| compound | case | method | remark | Bader charge of the reacting Sn atom at the transition state [e] | Bader charge of the reacting N atom at the transition state [e] | Bader charge of the reacting O atom at the transition state [e] | Bader charge of the reacting H atom at the transition state [e] |
|---|---|---|---|---|---|---|---|
| α-cristobalite SiO2(101) with 4.9 single silanols per nm² | reaction O-Sn(NMe2)(OH)2* + H2O → O-Sn(OH)3* + HNMe2 (co-reactant's ligand exchange; following O-H* + Sn(NMe2)4 → O-Sn(NMe2)3* + HNMe2 and then O-Sn(NMe2)3* + H2O → O-Sn(NMe2)2(OH)* + HNMe2 and then O-Sn(NMe2)2(OH)* + H2O → O-Sn(NMe2)(OH)2* + HNMe2; the grafted Sn is bonded to one O of the surface), 1.63 nm² cell | r2SCAN+rVV10 | charges from the smooth valence density | 2.42 | -1.24 | -1.28 | 0.58 |